With r²SCAN+rVV10, we obtain for the etch step (*O)2SiF2 + CH2F2(g) → (*O)SiF3 + *OCH2F (CH2F2 breaking the Si-O back bond) on hydroxylated (0001) surface of α-quartz SiO2 with 9.7 geminal Si-OH groups per nm² (periodic slab with a lateral area of 1.44 nm²) a Si-F distance at the transition state (a bond that the reaction forms) of 1.73 Å, a O-C distance at the transition state (a bond that the reaction forms) of 2.25 Å, a fluorine–carbon separation in the transition state for the bond that breaks of 2.51 Å and a silicon–oxygen separation in the transition state for the bond that breaks of 1.71 Å.
Calculations on the etch step (*N)2(*NH)SiF + HF(g) + H2O(g) → (*N)(*NH)SiF2 + *NH + H2O(g) (HF breaking the Si-N back bond (to *N), with H2O as the proton's relay) on NH2/NH-terminated β-Si3N4(0001) (6.0 and 6.0 nm⁻², respectively) (lateral cell area of 1.50 nm²) with r²SCAN+rVV10 (remark: the saddle covers only a later part of the step) yield an interatomic Si-F distance in the activated complex (bond made by the reaction) of 1.70 Å, an interatomic O-H distance in the activated complex (bond made by the reaction) of 0.96 Å, an interatomic N-H distance in the activated complex (bond made by the reaction) of 1.04 Å, a fluorine-hydrogen distance in the transition-state geometry, for the bond that breaks of 3.08 Å, an oxygen-hydrogen distance in the transition-state geometry, for the bond that breaks of 1.92 Å and a silicon-nitrogen distance in the transition-state geometry, for the bond that breaks of 1.95 Å.
Calculations on the etch step (*Ge)(*GeH)(*Si)Si(OH) + HF(g) → (*Ge)(*GeH)(*Si)SiF + H2O(g) (HF replacing OH) on dimerized Si0.5Ge0.5(100) with OH at the Si end and H at the Ge end of each dimer, on alternating sides of the row (initial coordination shell of Si: O at 1.66 Å, Si at 2.36 Å, two Ge at 2.40 and 2.47 Å, rupture of the 1.66 Å bond, supercell area 1.22 nm²) with r²SCAN+rVV10 (remark: one random arrangement of the alloy) yield a Si-F distance at the transition state (a bond that the reaction forms) of 2.06 Å, a O-H distance at the transition state (a bond that the reaction forms) of 1.08 Å, a fluorine–hydrogen separation in the transition state for the bond that breaks of 1.32 Å, a silicon–oxygen separation in the transition state for the bond that breaks of 1.86 Å and a transition-state imaginary frequency ν‡ (lower limit) of 445 1/cm.
With r²SCAN+rVV10, we obtain for the etch step (*Si)2(*SiCl)Si• + CH3F(g) → (*Si)2(*SiCl)SiF + CH3(g) (the dangling bond taking F from CH3F) on chlorine-passivated Si(100)-2×1 surface with one chlorine atom on each dimer atom (periodic slab with a lateral area of 1.18 nm²) a Si-F distance at the transition state (a bond that the reaction forms) of 1.85 Å, a fluorine–carbon separation in the transition state for the bond that breaks of 1.67 Å and a transition-state imaginary frequency ν‡ (lower limit) of 681 1/cm.